Simulation summary

Mg8AuZn2 (space group Immm) / r²SCAN / imaginary part of the dielectric constant due to interband transitions at 0.5 eV: 91 / imaginary part of the dielectric constant due to interband transitions at 0.75 eV: 42 / imaginary part of the dielectric constant due to interband transitions at 1 eV: 19 / imaginary part of the dielectric constant due to interband transitions at 1.25 eV: 21 / imaginary part of the dielectric constant due to interband transitions at 1.5 eV: 49 / imaginary part of the dielectric constant due to interband transitions at 2 eV: 30
K3Sc2PaSe6 (space group C2/m) / HSE06 / theoretical electronic band gap: 0.00 eV
Ta2NiP (space group P2_1/m) / r²SCAN / absorption cross section per particle volume (C_abs/V) for a small sphere immersed in water, 400 to 700 nm: 12 μm²/μm³ / absorption cross section per particle volume (C_abs/V) for a small sphere immersed in water, 700 to 1350 nm: 4.3 μm²/μm³
TaRh2Pd (space group P4/mmm) / r²SCAN / reflectivity for light of wavelength 450 nm: 63 % / reflectivity for light of wavelength 550 nm: 60 % / reflectivity for light of wavelength 633 nm: 59 % / reflectivity for light of wavelength 650 nm: 58 %
Y4AuGa12 (space group Im-3m) / r²SCAN / electric field gradient Vzz at Y: 5.45 ×10²¹ V/m² / electric field gradient asymmetry η at the yttrium nucleus: 0.00 / electric field gradient Vzz at Au: 0.00 ×10²¹ V/m²
Y3IrIn5 (space group P-62m) / r²SCAN / real part of the dielectric function at 633 nm: 5.9 / dielectric loss factor ε″ at 633 nm wavelength: 20
TaRuPd2 (space group P4/mmm) / r²SCAN / real part of the dielectric function at 633 nm: 2.7 / dielectric loss factor ε″ at 633 nm wavelength: 44
La2Pt4AuP3 (space group P-4m2) / r²SCAN / first-neighbor distance r(Pt–P): 2.29 Å / first-neighbor distance r(Pt–Au): 2.67 Å / first-neighbor distance r(La–Pt): 3.18 Å